rutile SnO2 [P42/mnm, No. 136], point defect Cd_{Sn}, charge +1, spin 3/2, about C1 symmetry, nucleus: Sn with 6 O at 2.05 to 2.07 Å, 3.77 Å from the atom with the most spin, mean of 2 alike / PBEsol on HSE06 geometries (remark: another electronic state than HSE06's) / spin density integrated over the atom's Voronoi cell: 0.000 electrons
interfacial Mn replacing Al in the CSL-matched Al3Sc/3C-SiC (111)/(111) interface with Si-terminated 3C-SiC, one solute atom per 1.16 nm², matched at 4:13 surface cells, rotated by 13.9°, SiC strained by 4.1% and 4.1% / RPBE (remark: the same calculation in r2SCAN missed its lab check; an idealized interface, with no sites tried inside the SiC; the conductor would break within itself first) / solute-induced change in the work of separation per solute atom in the Rice-Wang model, solute on the Al3Sc side after fracture (negative = embrittling): 0.58 eV
monoclinic ZrO2 [P21/c, No. 14], N_{O}–N_{O} pair, in its lowest form at each charge / DD-r2SCAN (remark: the spin is unsure; its two charges lie on unlike sites or axes; not checked against measurements) / (+3/+2) CTL above the VBM: 2.58 eV / pressure dependence of the (+3/+2) level above E_V, d(E_T − E_V)/dP: 7 meV/GPa / pressure derivative of the (+3/+2) level depth below the conduction-band minimum: -5 meV/GPa
a shorted capacitor of polar (Pca21) Hf0.5Zr0.5O2 (001) between Ti-ended TiN(111) electrodes, 8 cation planes thick, ordered alloy, rock-salt TiN strained to fit the film, single domain, polarization counted from cubic fluorite, with Sn in place of all the outermost cations at its top interface, polarized away from the top interface / RPBE on r2SCAN+rVV10 geometries (remark: not checked against measurements; an interface reacted; the film became distorted at an interface) / out-of-plane electric field in the film (negative when opposite to the polarization): -10.5 MV/cm
neutral aqueous hydrolysis of SiF3–N(CH3)2 (a cluster mimicking SiCN) at the Si–N bond, 3 further explicit waters, in pure water, associative path / LC-ωPBE-D3(BJ)/SMD//B3LYP-D4 (remark: this method missed its lab check; ωB97M-V's Si-N barriers are far below those from measured etch rates) / effective activation Gibbs energy at 25 °C (maximum rise above the lowest preceding minimum, reactants included): 48.9 kJ/mol / log10 of the Eyring rate constant per bond (s⁻¹) in pure water at 25 °C: 4.2
Si(001)-(2×1):Cl surface (termination intact outside the sites involved), band of the antisymmetric Si-Cl stretch of Cl bonded to Si (one mode per cell) at the reacting site after the step SiHCl3(g) → SiHCl2* + Cl* (at the two atoms of one dimer (bare Si and bare Si)), 2.4 nm² cell / rev-vdW-DF2 (remark: the product may have lower forms) / harmonic vibrational frequency: 563 cm^-1
alpha-Ga2O3 [R-3c, No. 167], point defect S_{O}, neutral, 1e20 defects/cm³ / PBEsol (partly with r2SCAN force constants) + T-matrix and Boltzmann transport (remark: the same calculation in r2SCAN missed its lab check) / κ_L (⊥ c, 300 K): 13.5 W/(m K) / κ_ph(300 K) along c: 14.1 W/(m K)
TaSi2 [P6222, No. 180], unsupported nanowire of diameter 1 nm with its axis along [0001], made, 36 atoms per repeat, as Ta12Si24 / DFT-r2SCAN (remark: not checked against measurements; partly reconstructed from the ideal cut) / energy per atom relative to the bulk crystal at 0 K: 0.786 eV/atom / effective surface energy γ_eff at 0 K (excess energy per nominal area): 2.19 J m-2
gas-phase dissociative electron attachment e⁻ + GaMe2(SiCl3) → GaMe2⁻ + SiCl3 / CCSD(T)//ωB97X-D3(BJ) (remark: not checked against measurements) / 0 K thermochemical threshold energy: 2.13 eV
SiC [F-43m, No. 216], S_C at the perfect screw dislocation, Burgers vector 1/2⟨110⟩, line along ⟨110⟩, core structure: glide set, reconstructed with a double period, one defect per 12.3 Å of line / HSE06 on r2SCAN geometries (remark: the same calculation in r2SCAN missed its lab check in Si) / E_b to the dislocation (q = +2, E_b > 0 attractive): 0.86 eV
clean (010)-oriented NiSi surface (Pnma convention, b shorter than a and c), intact adsorbed BH3, coverage 0.89 per nm² / r2SCAN on r2SCAN+rVV10 geometries (remark: the thin slab distorts; the surface is metastable, as it has a lower form) / WF after adsorption: 4.73 eV
hydroxylated (001) surface of anatase TiO2 with 4.7 terminal OH groups per nm², C atom (bonded to H and 2 C; one of 3 alike) of intact adsorbed pyridine, coverage 0.78 per nm² / PBEsol ΔSCF on r2SCAN+rVV10 geometries (remark: not checked against measurements; the real surface's full reconstruction is left out) / C 1s core-level shift relative to C bonded to H and 2 C in gas-phase pyridine, averaged over 3 such atoms: -0.22 eV